Calculated properties

Q: What does HSE06 on r²SCAN geometries give for an O atom (bonded to 3 In and 1 Zn; 3.72 Å from the defect) at interstitial H (charge -1; as a hydroxyl; nearest metals Ga at 2.3 Å, Zn at 2.6 Å, In at 2.8 Å, In at 2.8 Å and Zn at 2.9 Å) in amorphous InGaZnO4 of low density (5.53 g/cm³) (remark: such values missed their lab check; a learned potential made the glass; it may ionize in a larger cell; metals trap two of the electrons, and in HSE06 such forms are almost never as stable as charge +1; includes a lasting rearrangement of the glass)?
A: The ¹⁷O quadrupolar coupling constant C_Q is -2.39 MHz.